r2SCAN+U run on ilmenite-type CuVO3 (R-3), temperature: 300, carriers: holes, doping: 19 finished: mobility of holes at 300 K by AMSET along the second-best axis = 4 cm²/(V s), share of polar phonons in the pure crystal's scattering of holes at 300 K = 65 %, rate at which polar phonons scatter holes in the pure crystal at 300 K = 84.5 per ps, mobility with 10¹⁹ holes per cm³ at 300 K by AMSET = 3 cm²/(V s), conductivity with 10¹⁹ holes per cm³ at 300 K by AMSET = 4 S/cm, holes' deformation potential = 2.4 eV
AMSET without the carriers' screening of phonons (r2SCAN's bands fitted to HSE06's, without spin-orbit coupling) run on ordered Cd0.25Zn0.75Se (Pmn2_1), temperature: 600, bands: hse06, carriers: holes, doping: 19 finished: Seebeck coefficient with 10¹⁹ holes per cm³ at 600 K by AMSET = 469 μV/K, peak power factor with holes at 600 K by AMSET = 13.0 μW/(cm K²), peak power factor with holes at 600 K by AMSET along the best axis = 14.2 μW/(cm K²), ratio of the best axis's peak power factor with holes at 600 K by AMSET to the worst axis's at that doping = 1.2, peak figure of merit with holes at 600 K for an assumed lattice = 0.51
rev-vdW-DF2 run on Pb2Pr4I3 (lead praseodymium iodide) (P-3m1) finished: energy of formation = -0.98 eV/atom
r2SCAN+rVV10 run on Nd-Cu-Bi compound Nd5CuBi3 (P6_3/mcm) finished: volume = 28.9 Å³/atom
r²SCAN run on Li3LuO3 (lithium lutetium oxide) (R-3), (11-23) face finished: surface energy = 0.82 J/m2
r²SCAN run on Ca10Al6Ge9 (calcium aluminum germanide) (R-3m) finished: shear modulus = 40 GPa, Young's modulus = 95 GPa
optB86b-vdW run on PtTe (platinum telluride) (R-3m) finished: net moment = 0.00 μB/atom
r2SCAN+rVV10 run on PbAlIO6 (P312) finished: shear modulus = 55 GPa, Young's modulus = 142 GPa
a model fitted to full electron-phonon transport (PBEsol, on bands fitted to HSE06's, with spin-orbit coupling) run on AgAl3As2Te2 (P-4m2) (remark: not converged) finished: best power factor with holes, as a mean over directions, by a model fitted to full matrix elements = 16 μW/(cm K²)
r2SCAN+U run on Li4CrSbO6 (C2) finished: calculated band gap = 3.67 eV
optB88-vdW run on GeSe2 (P-3m1) finished: volume = 23.5 Å³/atom
AMSET without the carriers' screening of phonons (r2SCAN's bands fitted to HSE06's, with spin-orbit coupling) run on ZnPdF6 (zinc palladium fluoride) (R-3) finished: mobility of electrons at 900 K by AMSET = 0.0 cm²/(V s), peak power factor with electrons at 900 K by AMSET = 2.1 μW/(cm K²), Seebeck coefficient with 10¹⁹ electrons per cm³ at 900 K by AMSET = -651 μV/K, peak figure of merit with electrons at 900 K for an assumed lattice = 0.19, mobility of electrons at 900 K by AMSET along the second-best axis = 0.0 cm²/(V s), rate at which polar phonons scatter electrons in the pure crystal at 900 K = 1280.3 per ps
G0W0@r2SCAN run on BeAl2SiN4 (I-42m) finished: calculated least direct gap by G0W0 with spin-orbit coupling = 5.51 eV, calculated excess of the least direct gap over the band gap by G0W0 with spin-orbit coupling = 0.00 eV
HSE06 run on Cu3In2GaSe6 (copper indium gallium selenide) (C2) finished: calculated band gap = 0.95 eV
r²SCAN run on Sc2BeSi3 (scandium beryllium silicide) (Fmmm) finished: energy of formation = -0.59 eV/atom
r²SCAN run on Mg-Au-Ga compound MgAu2Ga2 (P6_3/mmc) finished: volume = 19.6 Å³/atom
r²SCAN run on SrLaTa2O3N3 (P1) finished: net moment = 0.00 μB/atom
r2SCAN+rVV10 run on CaMg2P2 (P-3m1) finished: volume = 21.4 Å³/atom
r²SCAN run on D03 Fe3Ga finished: ratio of the second-greatest to the greatest of the three principal plasma energies = 1, share of sunlight that a flat surface absorbs = 38 %, transmittance of daylight through a film 200 nm thick = 0.00 %, plasmonic quality −ε1/ε2 at 555 nm = 0.34, reflectance at 555 nm = 58 %, contrast of the reflectance between polarisations at 555 nm = 0 points
r²SCAN run on Mg2Sn2As3P (C2), (100) surface finished: surface energy = 0.75 J/m2
r2SCAN, from the Fermi surface run on ScGe2 (Cmcm) finished: mean plasma frequency = 5.54 eV
r²SCAN run on Ti-V-W compound TiV4W (F-43m), (331) face finished: surface energy = 2.85 J/m2
r2SCAN+U+rVV10 run on Li4Co3Ti3Sb2O16 (Cm) finished: density = 4.81 g/cm³, energy above competing phases = 37 meV/atom
r²SCAN run on Ca2CdN2 (calcium cadmium nitride) (I4/mmm) finished: electronic permittivity by r2SCAN = 6.55